Computed values

CH3CH2CH3 on Co(0001) by detailed balance with unit sticking on r²SCAN+rVV10//rev-vdW-DF2 (remark: the same calculation in rev-vdW-DF2 missed its lab check on binding energies) -> log10 of the desorption rate constant in s⁻¹ (200 °C) 10.9, log10 of the desorption rate constant in s⁻¹ (300 °C) 11.6, log10 of the desorption rate constant in s⁻¹ (400 °C) 12.0
gas-phase reaction Al(CH3CH(CH2)CH3)2(N(CH3)2) → Al(CH3CH(CH2)CH3)(N(CH3)2) + CH3CH(CH2)CH3 by a collision-limit estimate on PBE0-D3(BJ) with Lindemann falloff (remark: not checked against measurements) -> log10 of an upper bound on the rate constant in s⁻¹ (300 °C, in 100 Pa of N2) -8.1
amorphous HfO2 with 6.7 OH/nm², reaction O-[C4H12NSi]* + HfI4 → O-HfI3* + [C4H12NSi]I at a full inhibitor layer of bis(dimethylamino)dimethylsilane (bound by SiMe2(NMe2)2 + H* → SiC4H12N* + C2H7N; 1.7 per nm²), 1.19 nm² cell, gas at 10 Pa by transition-state theory on rev-vdW-DF2//r²SCAN+rVV10 (remark: not checked against measurements; an unconfirmed saddle; one patch of a glass that a learned potential made; with estimated vibrations) -> log10 of the net rate per site in s⁻¹, ignoring competing reactions (150 °C) -19.5, log10 of the net rate per site in s⁻¹, ignoring competing reactions (250 °C) -16.3, log10 of the net rate per site in s⁻¹, ignoring competing reactions (350 °C) -14.1
elementary step CCHCHCHCC* + * → CHCHCHC* + C2* on Al-terminated Al3Ti(110) by r²SCAN+rVV10//rev-vdW-DF2 (remark: not checked against measurements) -> reaction energy (each species adsorbed separately) -0.06 eV
Cl-covered Si(001)-2×1 with rebonded SB steps, reaction Si2H6(g) + Cl* → SiH3* + SiH3Cl(g) (exchange with a surface group; the two bonds swap partners) at a surface Si atom that is rebonded to a step, 4.73 nm² cell by rev-vdW-DF2//r²SCAN+rVV10 (remark: not checked against measurements) -> activation barrier (from the adsorbed state) 2.17 eV, transition-state energy (relative to the separated reactants) 1.88 eV
alpha-Al2O3 (space group R-3c), Si on Al's site, charge -1 by r²SCAN (remark: such values missed their lab check, which had only other elements) -> initial-state Al 2p binding-energy shift from the perfect crystal (mean over 3 atoms 2.9 Å from the defect's centre) -0.40 eV, initial-state Al 2p binding-energy shift from the perfect crystal (one atom 3.0 Å from the defect's centre, the lower in value of 2 sorts there) -0.38 eV, initial-state Al 2p binding-energy shift from the perfect crystal (one atom 3.0 Å from the defect's centre, the higher in value of 2 sorts there) -0.11 eV, initial-state Al 2p binding-energy shift from the perfect crystal (one atom 3.1 Å from the defect's centre) -1.10 eV, initial-state Al 2p binding-energy shift from the perfect crystal (mean over 3 atoms 4.0 Å from the defect's centre) -0.72 eV
aluminum segregated at the Cu(111)∥C-terminated 3C-SiC(-1-1-1) coincidence interface, one solute atom per 0.72 nm², matched at 13:9 surface cells, rotated by 13.9°, SiC strained by -1.4% and -1.4% by RPBE (remark: not checked against measurements; an idealized interface, with no sites tried inside the SiC) -> segregation energy from a substitutional site in bulk Cu (negative if bound) (most stable site) -0.22 eV
α-cristobalite SiO2(101) with 4.9 Cl per nm², reaction Ru(tmm)(CO)3 → Ru(tmm)(CO)2* + CO (Ru(tmm)(CO)3 = tricarbonyl(trimethylenemethane)ruthenium), 1.63 nm² cell by r²SCAN+rVV10 (remark: not checked against measurements) -> reaction energy (from the separated reactants to the adsorbed products) 1.16 eV, reaction energy (from the separated reactants to the separated products) 1.33 eV, desorption energy of the gaseous product 0.18 eV
180° DW on (010) in o-Hf0.500Zr0.500O2 (Pca21), with the tetragonal pattern reversed and the polar layers in register, which is locally Pbca, one random arrangement of 168 sites by r²SCAN+rVV10 (remark: not checked against measurements) -> wall energy -31 mJ/m², mean barrier for the wall to move one step, held flat (with oxygen crossing the cation plane) 235 mJ/m²
beta-silicon nitride, Be_{i}, in the lowest form on its migration path by r²SCAN (remark: a rival form or path lies close; not checked against measurements) -> lowest principal value of the elastic dipole (positive if it expands the crystal) (charge +2, Fermi level at the valence band top) 3.5 eV, middle principal value of the elastic dipole (positive if it expands the crystal) (charge +2, Fermi level at the valence band top) 10.6 eV, highest principal value of the elastic dipole (positive if it expands the crystal) (charge +2, Fermi level at the valence band top) 10.7 eV
amorphous InGaZnO_x (In/Ga/Zn molar ratio 2/1/1), In atom (bonded to 5 O; 2.64 Å from the defect) at an O vacancy holding one H (charge -1; as H on metal; the missing O was bonded to 1 In, 1 Ga and 1 Zn; nearest metals In at 2.2 Å, In at 2.6 Å, Ga at 3.3 Å, Zn at 3.6 Å and Ga at 3.8 Å) by r²SCAN (remark: such values missed their lab check, which had only other elements; a learned potential made the glass; it may ionize in a larger cell; metals trap two of the electrons, and in HSE06 such forms are almost never as stable as charge +1; includes a lasting rearrangement of the glass) -> quadrupole coupling C_Q of ¹¹⁵In -245 MHz, field-gradient asymmetry η 0.56
splitting of a free SiF4 molecule into neutral SiF3 and F fragments by PBE0-D3(BJ)//ωB97X-D3(BJ) (remark: not checked against measurements) -> bond dissociation energy at 0 K 6.74 eV
zinc-blende boron nitride, v_{N}, charge 0, spin 1/2, about D2d symmetry, nucleus: N with 4 B at 1.56 Å, 3.89 Å from the atom with the most spin, mean of 8 alike by HSE -> principal ¹⁴N hyperfine value (smallest in size) 0.76 MHz, principal ¹⁴N hyperfine value (middle in size) 0.80 MHz, principal ¹⁴N hyperfine value (largest in size) 1.27 MHz, core-polarization part of the isotropic ¹⁴N hyperfine coupling -0.11 MHz
breakup of the gaseous Al(PH3)⁺ ion into a singly charged aluminum cation and neutral PH3 by ωB97M-V//ωB97X-D3(BJ) (remark: not checked against measurements) -> dissociation energy at 0 K 0.73 eV
amorphous InGaZnO4 quenched at 3 K/ps, In atom (bonded to 6 O at 2.10 to 2.29 Å), defect-free, quenched sample 8 by HSE06 on r²SCAN geometries (remark: such values missed their lab check, which had only other elements; a learned potential made the glass) -> quadrupole coupling C_Q of ¹¹⁵In -277 MHz
Hf0.5Zr0.5O2:Al,Nb (12.5 and 12.5 cat%, respectively) in the monoclinic P21/c phase, stress-free, one quasi-random Hf12Zr12Al4Nb4O64 cell by r²SCAN+rVV10 -> density 7.317 g/cm³, effective polar phonon frequency 340 cm-1
O_i in amorphous Ga2O3, at a site where it rests at charge 0 as a peroxide ion, with O bonded to Ga at 1.95 Å, Ga at 2.10 Å, and O bonded to Ga at 1.93 Å, Ga at 2.01 Å by HISS (remark: a learned potential made the glass; not checked against measurements, and a related check on crystals missed; one site in one model) -> transition level below conduction band (0/-2) 2.07 eV, transition level above valence band (0/-2) 2.61 eV
gaseous CFCl2Br⁺, doublet, in loosely held pieces, cation of: bromodichlorofluoromethane by ωB97X-D3(BJ) -> Hirshfeld spin population on each Cl atom 0.00, Hirshfeld spin population on the Br atom 1.00
AlN(10-10), with one NH2 on each top Al and one H on each top N, reaction N-H* + N-Hf(NH2)3* → (N)2Hf(NH2)2* + NH3 (condensation; following N-H* + HfCl4 → N-HfCl3* + HCl and then N-HfCl3* + NH3 → N-HfCl2(NH2)* + HCl and then N-HfCl2(NH2)* + NH3 → N-HfCl(NH2)2* + HCl and then N-HfCl(NH2)2* + NH3 → N-Hf(NH2)3* + HCl; the grafted Hf is bonded to one NH and one NH2 of the surface), 0.93 nm² cell by r²SCAN+rVV10 (remark: not checked against measurements) -> reaction energy (to the separated products) 1.50 eV, reaction energy (to the separated products, at the best site found) -0.21 eV, reaction energy (to the adsorbed products, before desorption) 0.23 eV, desorption energy of the gaseous product 1.27 eV
bare W(110), reaction Ru(EtCp)2 → C14H17Ru* + H* (by C-H scission; Ru(EtCp)2 = bis(ethylcyclopentadienyl)ruthenium) at a full inhibitor layer of aniline (bound by aniline → C6H6N* + ½ H2; 2.0 per nm²), less one molecule per cell,, 1.48 nm² cell, gas at 10 Pa by transition-state theory on r²SCAN+rVV10 (remark: not checked against measurements; with estimated vibrations) -> Arrhenius activation energy of the reaction from the adsorbed state (250 °C) 0.40 eV, log10 of the prefactor of the reaction from the adsorbed state in s⁻¹ (250 °C) 13.1, log10 of the rate constant of the reaction from the adsorbed state in s⁻¹ (250 °C) 9.2, log10 of the reverse rate constant in s⁻¹ (250 °C) 3.9, log10 of the reaction probability per collision (250 °C) 0.0
titanium (space group No. 194), in shear on (0001) along [2-1-10], other stresses relaxed by RPBE (remark: in r2SCAN the structure is unstable, or nearly so, even before it's strained; sensitive to the electronic smearing) -> true shear stress (at 1.4% shear strain) 0.63 GPa, true shear stress (at 3.5% shear strain) 1.57 GPa, true shear stress (at 7% shear strain) 3.01 GPa, true shear stress (at 10.5% shear strain) 4.18 GPa, true shear stress (at 14% shear strain) 5.00 GPa, true shear stress (at 17.5% shear strain) 5.40 GPa
amorphous InGaZnO_x (In/Ga/Zn molar ratio 4/1/1), In atom (with a share of the trapped electrons; neighbours O at 2.15, 2.20, 2.26, 2.37 and 2.51 Å; nearest metal Ga at 2.81 Å; 1.71 Å from the defect) at an O vacancy holding one H (charge -1; as H on metal; the missing O was bonded to 3 In and 1 Zn; nearest metals Ga at 1.7 Å, In at 1.7 Å, In at 2.5 Å, In at 2.9 Å and Zn at 3.2 Å) by LAK on r²SCAN geometries (remark: such values missed their lab check, which had only other elements; a learned potential made the glass; metals trap two of the electrons, and in HSE06 such forms are almost never as stable as charge +1) -> quadrupole coupling C_Q of ¹¹⁵In -205 MHz, field-gradient asymmetry η 0.28
amorphous Ta2O5 with 4.7 OH/nm², bis(ethylcyclopentadienyl)ruthenium adsorbed on a full inhibitor layer of acetylacetone (enol) (bound by Hacac + OH* → C5H7O2* + H2O; 3.1 per nm²), 1.27 nm² cell by HSE06-D3(BJ)//r²SCAN+rVV10 (remark: not checked against measurements; crowded by its periodic images; one patch of a glass that a learned potential made; the slab has a lower form) -> molecular adsorption energy (negative if bound) -0.95 eV
nonpolar orthorhombic Pbcn polymorph of HfO2 at an Sn cation fraction of 37.5%, stress-free, one quasi-random Hf20Sn12O64 cell by r²SCAN+rVV10 -> effective coordination number of Sn 5.9, mean bond length of Sn 2.067 Å, effective coordination number of Hf 5.8, mean bond length of Hf 2.079 Å, effective coordination number of O 2.9, mean bond length of O 2.075 Å